Simulation summary

Calculations on InGeO (C2/m) with DFT-r2SCAN yield a formation energy of -0.9 eV/atom.
Calculations on BaMnSc2S5 (P21/m) with r2SCAN+U+rVV10 yield a formation energy of -2.0 eV/atom.
With DFT-r2SCAN, we obtain for the palladium boride PdB (P1) a formation energy of -0.1 eV/atom.
With DFT-r2SCAN, we obtain for B5C38N5 (Cm) a formation energy of -0.2 eV/atom.
With DFT-r2SCAN, we obtain for ScSi2O6 (P3) a formation energy of -3.0 eV/atom.
Calculations on KRuO3 (R-3) with DFT-r2SCAN yield a formation energy of -1.4 eV/atom.
Calculations on Ho4Ga2AlSi2 (C2/m) with DFT-r2SCAN yield a formation energy of -0.7 eV/atom.
With r2SCAN+rVV10, we obtain for the lanthanum rhodium sulfide La3RhS6 (Pnnm) (non-spin-polarized) a formation energy of -2.0 eV/atom.
With DFT-r2SCAN, we obtain for the calcium yttrium oxide Ca2Y2O5 (C2/m) a formation energy of -3.5 eV/atom.
Calculations on the strontium ruthenium oxide SrRu2O6 (P-31m) with DFT-r2SCAN yield a formation energy of -1.7 eV/atom.
With DFT-r2SCAN, we obtain for intermetallic MoIrAl3 (Fm-3m) a formation energy of -0.5 eV/atom.
Calculations on IrSiP (Pmn21) with DFT-r2SCAN yield a formation energy of -0.6 eV/atom.
Calculations on the iron zinc silicide Fe4ZnSi3 (Im-3m) with DFT-PBEsol yield a formation energy of -0.4 eV/atom.
Calculations on intermetallic V11Mn8Al5 (C2/m) with DFT-r2SCAN yield a formation energy of -0.3 eV/atom.
Calculations on the gallium titanium oxide Ga2TiO2 (P-1) with DFT-r2SCAN yield a formation energy of -1.9 eV/atom.
With DFT-r2SCAN, we obtain for MgB12H9 (P-3m1) a formation energy of -0.3 eV/atom.
With DFT-r2SCAN, we obtain for the iron boride FeB2 (Pnma) a formation energy of -0.1 eV/atom.
With DFT-r2SCAN, we obtain for the yttrium zirconium iridium oxide YZrIrO6 (Pna21) a formation energy of -2.6 eV/atom.
Calculations on B2TeS2 (P-1) with r2SCAN+rVV10 yield a formation energy of -0.4 eV/atom.
With DFT-r2SCAN, we obtain for CaPdN (P42/mmc) a formation energy of -0.6 eV/atom.
Calculations on the sodium protactinium tantalum oxide Na2Pa2Ta2O11 (C2/c) with r2SCANh yield a formation energy of -3.3 eV/atom.
Calculations on the barium manganese niobium oxide BaMnNb4O8 (P4/m) with DFT-r2SCAN yield a formation energy of -2.6 eV/atom.
Calculations on the scandium silver antimonide ScAg3Sb2 (P4/nmm) with r2SCAN+rVV10 yield a formation energy of -0.3 eV/atom.
With r2SCAN+rVV10, we obtain for ordered AlSb0.5As0.5 (R3m) a formation energy of -0.4 eV/atom.
With HSEsol, we obtain for elpasolite Cs2NaInBr6 a formation energy of -1.6 eV/atom.
With r2SCAN+rVV10, we obtain for Ni2MoSe5 (P-3m1) a formation energy of -0.3 eV/atom.
Calculations on the indium tin arsenide InSn2As (R3m) with r2SCAN+rVV10 yield a formation energy of -0.1 eV/atom.
Calculations on intermetallic MnAuSn (F-43m) with DFT-r2SCAN yield a formation energy of -0.3 eV/atom.
With r2SCAN+rVV10, we obtain for YMg3AsP2 (P3m1) a formation energy of -1.1 eV/atom.
Calculations on the cesium strontium yttrium arsenide CsSr4YAs4 (P21/m) with DFT-r2SCAN yield a formation energy of -1.2 eV/atom.
Calculations on the indium molybdenum oxide In2MoO3 (Pm) with DFT-r2SCAN yield a formation energy of -1.3 eV/atom.
With r2SCAN+rVV10, we obtain for Ga2SiS5 (C2/m) a formation energy of -0.8 eV/atom.